Calculated properties

r²SCAN+D3(BJ)-ATM predicts that Mg2CdZnO4 (P-4m2) has an electron effective mass of 0.29 electron masses.

DFT (PBEsol) predicts that trigonal CdSnTeO6 (#149) has an elastic constant C33 of 125.3 GPa, an elastic constant C44 of 32.84 GPa, a Poisson's ratio (Hill average) of 0.325, a longitudinal speed of sound in a polycrystal of 5.275 km/s, a transverse speed of sound in a polycrystal of 2.684 km/s and an elastic Debye temperature of 381.6 K.